Calculated properties

PBEsol ΔSCF on r2SCAN+rVV10 geometries predicts that a surface Ti atom (bonded to 5 N, and to Zn of the adsorbate; 0.1 Å below the adsorbate-free surface's top heavy atom) beside the adsorbed product of the step ZnEt* → Zn* + Et* (earlier: ZnEt2 dissociates at its bond to Et) on clean (100) surface of TiN (adsorbed at an areal density of 0.86/nm²) (remark: its lab check passed, but had no case like this; the product may have lower forms) has a Ti 2p3/2 relative binding energy (substrate line set to zero) of 0.02 eV.